Calculated properties

Ca1 P2 Sr2 in #62 was studied in LAK, where its mass density equals 3.12 g cm⁻³ and its energy relative to the most stable decomposition products equals 85 meV atom⁻¹.

Within HSE06, Bi2 Br1 La1 O4 in #123 is found to have a calculated minimum vertical gap between the valence and conduction bands of 2.87 eV and a calculated Eg^SOC of 1.86 eV.

Sm2O2Se in P-3m1 was studied in r2SCAN, where its formation energy from the elements equals -3.4 eV per atom.

Within rev-vdW-DF2, S2N2 in P21/c is found to have an average volume per atom of 16 Å3/atom.

iron antimonate (FeSbO4) in #109 was studied in HSE06, where its highest magnetic moment on any atom equals 4.04 μB, its saturation magnetic polarisation Js equals 0.00 T and its energy gain of the FM state over the most stable alternative spin configuration equals -94 meV per magnetic atom.

Within spin-polarised G0W0@HSE06 (with r2SCAN+U's spin-orbit coupling added), O8 Sn1 V3 in #1 is found to have an exchange splitting of the conduction band minimum from G0W0 on top of HSE06 including spin-orbit coupling of 0.30 eV, a QP band gap Eg (G0W0/HSE06, with SOC) of 2.48 eV and an energy of the lowest unoccupied d state above the CBM (G0W0 on HSE06, with SOC) of 0.00 eV.

The (310) face of Mo1 Ru2 in #63 was studied in r2SCAN, where its electron work function equals 4.5 eV.

orthorhombic MnFeP in #62 (double counting: fixed, bands: r2scan, kelvin: 600) was studied in r2SCAN+DMFT at 600 K with a fixed double counting, paramagnetic, where its band gap of the paramagnetic state from DMFT equals 0.0 eV, its long-time μ_loc (DMFT) equals 2.49 μB and its maximum root-mean-square z component of the instantaneous local moment in DMFT equals 2.95 μB.

Sn4S5 in I4/m was studied in r2SCAN, where its total magnetic moment per atom equals 0.0 μB per atom.

Within AFQMC on the volume (with the RPA's size correction and r2SCAN+rVV10's curve), Ba1 Ca2 Sb2 in #164 is found to have a bulk modulus K calculated with AFQMC of 36.8 GPa and a V0 (AFQMC) of 38.39 Å3/atom.

Within HSE06, Al6 B4 Cu2 O17 in #8 is found to have a calculated E_gap of 4.1 eV.

C6H5N3 in P21/c was studied in HSE06, where its calculated E_gap equals 4.7 eV.